formula  symmetry  case  functional  remark  surface energy per unit area [J m-2]
Zn4In2As3I5  Amm2  (100) surface  r2SCAN+rVV10  -  0.4
ScZr7Ru(12-32)  R3  -  r²SCAN  -  1.6
Rh2Te  Fm-3m  (100) surface  PBEsol  -  0.8
ordered SbAsTe2.5S0.5(10-14)  R3m  -  r2SCAN+rVV10  -  0.3
Nb8InSb(001)  P4/mmm  -  r²SCAN  -  1.1
Ta2Ru4ZnSn  R-3m  (12-38) surface  r²SCAN  -  2.9
RbGeF3(010)  Pna2_1  alternate slab termination  r²SCAN  -  0.2
thionyl fluoride(013)  P2_1/c  -  r2SCAN+rVV10  -  0.2
MgNi3O7(0001)  P6_3  non-spin-polarized  r²SCAN  may be polar  0.3
Pt2TiO6(11-21)  P321  -  r2SCAN+U  may be polar  1.6
Tl4(TeO3)3(10-11)  P3_1  -  r²SCAN  -  0.2
HfGeI6(0001)  R3  -  r²SCAN  -  0.0
Sr2Si5N8  Pmn21  (100) surface  r²SCAN  may be polar  2.4
TaV3O10(112)  P4/n  -  r2SCAN+rVV10  perhaps lowered by a distortion  0.8
CaSm2Se4(100)  I-42d  -  r²SCAN  -  0.7
KSr3Ta4O12(10-11)  P-6m2  -  r²SCAN  -  0.8